r²SCAN run on tetragonal Ta-V-Os compound Ta6VOs (space group I4/mmm) finished: hyperbolic window width = 0.00 eV, average interband dielectric loss factor ε″ over the 800–2500 nm band = 39
r²SCAN+U run on monoclinic NaV2Cl6 (sodium vanadium chloride) (space group C2/m) finished: hyperbolic window width = 0.25 eV, average interband dielectric loss factor ε″ over the 800–2500 nm band = 0.20
r²SCAN run on tetragonal Zr-Pd-In compound ZrPd5In4 (space group P4/mmm) finished: hyperbolic window width = 0.00 eV, average interband dielectric loss factor ε″ over the 800–2500 nm band = 35
r²SCAN run on monoclinic Pd4Au3Sb2 (palladium gold antimonide) (space group C2/m) finished: hyperbolic window width = 0.00 eV, average interband dielectric loss factor ε″ over the 800–2500 nm band = 34
r²SCAN run on YNiZnGa2 (space group I-4m2) finished: hyperbolic window width = 0.00 eV, average interband dielectric loss factor ε″ over the 800–2500 nm band = 25
r²SCAN run on Ca2Pt3GaSi4 (space group P-4m2) finished: hyperbolic window width = 0.00 eV, average interband dielectric loss factor ε″ over the 800–2500 nm band = 30
r²SCAN run on Y2NiPt4Al3 (space group P-4m2) finished: hyperbolic window width = 0.00 eV, average interband dielectric loss factor ε″ over the 800–2500 nm band = 42
r²SCAN run on tetragonal Mn-Cu-Au compound MnCuAu (space group I4mm) finished: hyperbolic window width = 0.00 eV, average interband dielectric loss factor ε″ over the 800–2500 nm band = 13